PET-MAD-S 1.6 (machine-learned potential) predicts that Fr4CdP2 (R-3m) has a lowest optical phonon at the zone centre (negative if imaginary) of 23.76 cm⁻¹.
PBEsol gives Mg$_{3}$TaAu$_{4}$ (P4/mmm) a lowest optical phonon at the zone centre (negative if imaginary) of 46.05 cm⁻¹.
PET-OMAD-S (machine-learned potential) predicts that Mg$_{3}$Zn$_{5}$S$_{6}$Te$_{2}$ (P3m1) has a lowest optical phonon at the zone centre (negative if imaginary) of 20.59 cm⁻¹.
PET-OMat-S+D3(BJ) (machine-learned potential) predicts that AgCoCl$_{3}$ (Cmc2$_{1}$) has a lowest optical phonon at the zone centre (negative if imaginary) of 14.06 cm⁻¹.